Calculated properties

bixbyite indium oxide in Ia3̄ was studied in r2SCAN+rVV10, where its shear modulus equals 64 GPa and its Young's modulus equals 172 GPa. Experimentally, In2O3 (phase not stated) has a Young's modulus of 160.03 GPa (film, 298 K, crystallised by plasma bombardment at -800 V bias, on glass, 30 nm indentation depth, nanoindentation).
Within r2SCAN, CsTaO3 in P4mm is found to have a largest coupling of a longitudinal thickness vibration of 1.8 %, a largest longitudinal piezoelectric strain coefficient of 7.7 pC/N, a largest longitudinal piezoelectric stress coefficient of 0.39 C/m², a largest transverse coefficient e31,f of a clamped film of 0.40 C/m², a largest longitudinal piezoelectric voltage coefficient of 103.5 mV m/N and a largest harvesting figure e31,f²/ε of 1.8 GPa.
Within r2SCAN, orthorhombic LiAl₂TaN₄ in Pmn2₁ is found to have a largest coupling of a longitudinal thickness vibration of 8.8 %, a largest longitudinal piezoelectric strain coefficient of 9.4 pC/N, a largest longitudinal piezoelectric stress coefficient of 1.37 C/m², a largest transverse coefficient e31,f of a clamped film of 0.95 C/m², a largest longitudinal piezoelectric voltage coefficient of 85.9 mV m/N and a largest harvesting figure e31,f²/ε of 8.8 GPa.
rhombohedral RaPbF₆ in R3̄ was studied in r2SCAN, where its volume equals 15.9 Å³ per atom.
monoclinic ordered Sn₀.₅Ge₀.₅Te in Cm was studied in HSE06, on the structure from r2SCAN+rVV10, where its electronic permittivity in HSE06 equals 33.96.
rhombohedral TiMoB₂C in R3m was studied in PBEsol, where its net moment equals 0.00 μB per atom.
Within r2SCAN, Cu2GaAl2 in P-3m1 is found to have a net moment of 0.00 μB per atom.
tetragonal AcRhC₂ in P4₁ was studied in r2SCAN, where its density equals 9.09 g/cm³, its energy above competing phases equals -18 meV/atom and its cohesive energy equals 6.44 eV/atom.
Within r2SCAN, trigonal Ni₂GaAl₂ in P3̄m1 is found to have a bulk modulus of 146 GPa.
hexagonal Ti₄NbCN₄ in P6₃/mmc was studied in r2SCAN with the coupling to phonons, where its Sommerfeld coefficient γ in r2SCAN equals 14.83 mJ/(mol K²).
Within r2SCAN, tetragonal Be₃Zr₂O₇ in P4̄2₁m is found to have a volume of 9.2 Å³ per atom.
tetragonal LuScH₂O₂ in P4̄m2 (temperature: 300, grain: 20, mass of: Sc, mass: 175.0) was studied in Boltzmann equation in r2SCAN, with Sc's mass set to 175, where its mean lattice thermal conductivity at 300 K by the Boltzmann equation in r2SCAN, with one element's mass changed equals 13.46 W/(m K), its lattice thermal conductivity in its best direction at 300 K by the Boltzmann equation in r2SCAN, with one element's mass changed equals 14.08 W/(m K), its lattice thermal conductivity in its worst direction at 300 K by the Boltzmann equation in r2SCAN, with one element's mass changed equals 12.22 W/(m K), its ratio of the best direction's lattice thermal conductivity to the worst's at 300 K by the Boltzmann equation in r2SCAN, with one element's mass changed equals 1.15, its mean lattice thermal conductivity with one isotope of each element at 300 K by the Boltzmann equation in r2SCAN, with one element's mass changed equals 13.46 W/(m K) and its mean width of the phonons, as a share of their frequency, at 300 K by the Boltzmann equation in r2SCAN, with one element's mass changed equals 1.80 %.
Within PBEsol, trigonal Zn₃HfTi₂N₆ in P3m1 is found to have a volume of 10.9 Å³ per atom.
hexagonal Li₃Se₄ in P6̄m2 (gap: HSE06, wavelength: 193, period: 100, width: 30, height: 150) was studied in r2SCAN+D4, with independent particles, where its film's refractive index n at 193 nm equals 2.47 and its film's extinction coefficient k at 193 nm equals 0.98.
The (201) surface of tetragonal PdO in P42/mmc was studied in r2SCAN, where its surface energy equals 1.35 J/m².
Within Boltzmann equation in the hybrid HSE06, orthorhombic Ca₃Ta₄Nb₂O₁₂ in Cmm2 (temperature: 300) is found to have a mean width of the phonons, as a share of their frequency, in HSE06 at 300 K of 0.5 % and a share of the lattice thermal conductivity that is tunnelling between modes at 300 K by the Boltzmann equation in HSE06 of 3.63 %.
tetragonal Rh₄Zn₂Ga₃ in I4/mmm (spin-orbit: if heavy) was studied in phonons alone in r2SCAN, at 300 K, where its phonon-limited resistivity at 300 K in r2SCAN, with any correction for spin-orbit coupling equals 9.42 μΩ cm and its mean free path of electrons at 300 K in r2SCAN, with any correction for spin-orbit coupling equals 27.4 nm.
the orthorhombic BaAg₂Se₂ (0 1 2) surface in Pnma was studied in r2SCAN+rVV10, where its surface energy equals 0.67 J/m².
half-Heusler ZrPdGe (carriers: holes) was studied in full matrix elements in PBEsol, on HSE06's bands, where its hole mobility from full matrix elements equals 180 cm²/(V s).
Within r2SCAN, orthorhombic RaHg in Cmcm is found to have a shear modulus of 8 GPa and a Young's modulus of 20 GPa.
triclinic Cs₈TlPb₆BiO₁₂ in P1 was studied in HSE06, where its energy of formation equals -1.17 eV per atom.
Within r2SCAN, for the best-conducting or the mean polarisation, B1 silicon carbide (wavelength: 633, thickness: 10) is found to have an energy of the lowest plasmon for the best-conducting or the mean polarisation of 0.89 eV.
Within r2SCAN, In6GaSnO12 in R-3 is found to have a shear modulus of 61 GPa and a Young's modulus of 162 GPa.
Within a photodiode's simulation (drift-diffusion, with HSE06's gap and carriers and r2SCAN+rVV10's spectrum), rhombohedral PbBi₂S₄ in R3̄m (wavelength: 940, thickness: 800, diameter: 10, bias: 2.8, gap: HSE06, bands: hse06) is found to have a photodiode bandwidth of 12.95 GHz, a quantum efficiency at 940 nm of 57 %, a bandwidth-efficiency product of 7.36 GHz and a saturation current density of 15486.4 A/cm².